DFT results

[MACE-MPA-0 (machine-learned potential)] PbNi2Cl6 [P-31m]: minimum optical phonon frequency ω_min at the Γ point (imaginary modes negative) = 55.74 cm-1